Calculations on Zn segregated at the Σ3 (111)[1$\bar{1}$0] symmetric tilt grain boundary in fcc Rh (1 solute atom per 0.75 nm²) with RPBE (remark: the same calculation in r2SCAN missed its lab check) yield a segregation energy at the most stable site, relative to a substitutional site in bulk Rh (negative = favorable segregation) of -0.09 eV.